DFT results

AlSi12C12NH (P-3m1) by r2SCAN+rVV10 → exfoliation energy per unit area 20.4 meV/Å^2
Zr13Te18 (P-31m) by r2SCAN+D3 → exfoliation energy per unit area 27.6 meV/Å^2, exfoliation energy per unit area without the van der Waals term 7.4 meV/Å^2
β-As2Te3 (R-3m) by r2SCAN+rVV10 → exfoliation energy per unit area 22.4 meV/Å^2
RbSr5Cr8P8 (Amm2) by r2SCAN+rVV10 → exfoliation energy per unit area 34.3 meV/Å^2, exfoliation energy per unit area without the van der Waals term 25.1 meV/Å^2
HfCl2 (R3m) by r2SCAN+rVV10 → exfoliation energy per unit area 17.3 meV/Å^2
Ta4WSe2 (I4/mmm) by r2SCAN+D4 → exfoliation energy per unit area 25.3 meV/Å^2, exfoliation energy per unit area without the van der Waals term 8.3 meV/Å^2
KBaCa3Co8GaGe7 (I4mm) by r2SCAN+rVV10 → exfoliation energy per unit area 29.5 meV/Å^2, exfoliation energy per unit area without the van der Waals term 20.5 meV/Å^2
Ti20S21 (Imm2) by r2SCAN+rVV10 → exfoliation energy per unit area 38.9 meV/Å^2, exfoliation energy per unit area without the van der Waals term 13.8 meV/Å^2
CoHPO3·H2O (Ama2) by r2SCAN+U+rVV10 → exfoliation energy per unit area 13.5 meV/Å^2
GaTeI (Pnnm) by r2SCAN+D4 → exfoliation energy per unit area 11.4 meV/Å^2
BaMgPbAs2 (R-3m) by rev-vdW-DF2 → exfoliation energy per unit area 26.6 meV/Å^2
AlGeS3 (R-3) by optB86b-vdW → exfoliation energy per unit area 22.9 meV/Å^2
CrTe2 (P-3m1) by r2SCAN+rVV10 → exfoliation energy per unit area 35.1 meV/Å^2, exfoliation energy per unit area without the van der Waals term 15.6 meV/Å^2
Nb5S6F6 (C2/c) by r2SCAN+rVV10 → exfoliation energy per unit area 15.5 meV/Å^2
ThSnO2F2 (P4mm) by optB86b-vdW → exfoliation energy per unit area 25.4 meV/Å^2